Simulation summary

Task: estimate the r2SCAN ΔSCF result for an In atom (with a share of the trapped electrons; neighbours O at 2.18, 2.25, 2.32 and 2.45 Å; nearest metal Zn at 2.91 Å; 2.85 Å from the defect) at an O vacancy holding one H (charge -1; as H on metal; the missing O was bonded to 1 In, 1 Ga and 2 Zn; nearest metals Ga at 1.9 Å, Zn at 2.0 Å, Zn at 2.3 Å, In at 2.9 Å and Zn at 3.5 Å) in amorphous In-Ga-Zn oxide (In:Ga:Zn = 1:3:6) (remark: not checked against measurements; a learned potential made the glass; it may ionize in a larger cell; metals trap two of the electrons, and in HSE06 such forms are almost never as stable as charge +1; without the cell's charged background, about 0.2 eV higher per unit of positive charge).
Answer: In 3d core-level binding energy shift relative to the In average in the defect-free film -0.99 eV

Q: What does RPBE + a Boltzmann size-effect model give for Cu3Au-type TaIr3 (orientation-averaged, single crystal, diffuse surface scattering (p = 0)) (remark: not checked against measurements; its bulk resistivity comes from a calculation that missed its lab check)?
A: The film resistivity ρ at t = 5 nm, T = 295 K is 21.6 micro-ohm cm, the film resistivity ρ at t = 10 nm, T = 295 K is 15.7 micro-ohm cm, the film resistivity ρ at t = 20 nm, T = 295 K is 12.4 micro-ohm cm and the film resistivity ρ at t = 50 nm, T = 295 K is 10.2 micro-ohm cm.